Calculated properties

r²SCAN+rVV10 predicts that amorphous Ga50Ge30W20 oxide (remark: a learned potential made the glass; this method failed its lab check; its conductivities tend to be low) has an Allen-Feldman thermal conductivity at 100 K of 0.340 W/(m K), an Allen-Feldman thermal conductivity at 150 K of 0.437 W/(m K), an Allen-Feldman thermal conductivity at 200 K of 0.498 W/(m K), an Allen-Feldman thermal conductivity at 250 K of 0.541 W/(m K), an Allen-Feldman thermal conductivity at 400 K of 0.613 W/(m K) and an Allen-Feldman thermal conductivity at 500 K of 0.637 W/(m K).

r²SCAN+rVV10 gives amorphous GePSeS (atomic ratio Ge:P:Se:S = 39:12:27:22) (remark: a learned potential made the glass; this method failed its lab check; its conductivities tend to be low) an Allen-Feldman thermal conductivity at 300 K of 0.206 W/(m K) and a coefficient of thermal diffusivity at 300 K of 0.138 mm²/s.